Calculated properties

[r²SCAN+U] monoclinic MgMn3O(PO4)3 (space group P21/m): compression modulus = 98 GPa
[r²SCAN] monoclinic Ba6SrIn2 (space group C2/m): 5p orbital population per Ba atom (occupied states) = 6.0, Ba 5p-band center vs. EF (occupied states) = -14.51 eV, 5s orbital population per In atom (occupied states) = 1.7, In 5s-band center vs. EF (occupied states) = -4.94 eV, 5p orbital population per In atom (occupied states) = 3.2, In 5p-band center vs. EF (occupied states) = -0.86 eV
[r²SCAN shifted to the HSE06 gap] cubic Cu3WO6 (space group Pa-3): n(0) = 2.23, high-frequency relative permittivity = 4.97, refractive index at 589 nm = 2.34, Abbe value = 13, optical absorption edge at 1 μm⁻¹ (direct transitions only) = 3.51 eV, calculated absorption edge offset above Eg = 0.00 eV
[r²SCAN] monoclinic Rb2Y4Cu4S9 (space group C2/m): occupied S 3p band centre relative to the VBM = -3.22 eV
[r²SCAN+rVV10 shifted to the HSE06 gap] monoclinic C18H19N (space group C2): n(0) = 1.78, high-frequency relative permittivity = 3.16, refractive index at 589 nm = 1.83, optical anisotropy Δn in the long-wavelength limit = 0.327, optical anisotropy Δn (589 nm) = 0.398, Abbe value = 18
[r²SCAN] hexagonal SrFe3Ge2 (space group P63/mmc): spectral reflectance R(λ) at 450 nm = 41 %, spectral reflectance R(λ) at 550 nm = 45 %, spectral reflectance R(λ) at 633 nm = 55 %, spectral reflectance R(λ) at 650 nm = 56 %
[r²SCAN+rVV10] tetragonal CsRb2CuO2 (space group I4/mmm): Bader partial charge averaged over Cs sites = 0.76 e, Bader partial charge averaged over Rb sites = 0.79 e, Bader partial charge averaged over Cu sites = 0.34 e, Bader partial charge averaged over O sites = -1.33 e
[r²SCAN+rVV10] triclinic C16H16ClNO2 (space group P-1): energy above the hull (EAH) = 226 meV/atom, energy of cohesion = 4.93 eV per atom, volumetric mass density = 1.45 g cm⁻³